DFT results

amorphous InGaZnO4 generated with a cooling rate of 270 K/ps, In atom (neighbours O at 2.00, 2.05 and 2.15 Å; nearest metal Zn at 3.01 Å; 1.62 Å from the defect) with the most spin in its sphere at an O vacancy (charge +1; the missing O was bonded to 1 In and 3 Zn; nearest metals In at 1.6 Å, Zn at 1.9 Å, Zn at 2.3 Å, Zn at 2.4 Å and Ga at 3.6 Å)
functional: HSE06 on r2SCAN geometries
remark: not checked against measurements; a learned potential made the glass; this method's Ga and In couplings were 30 to 70% too small in two measured radicals; the isotropic part lacks core polarization; this form is never the stable one in HSE06
isotropic ¹¹⁵In hyperfine coupling: 2283 MHz
principal ¹¹⁵In hyperfine value (smallest in size): 2191 MHz
principal ¹¹⁵In hyperfine value (middle in size): 2192 MHz
principal ¹¹⁵In hyperfine value (largest in size): 2466 MHz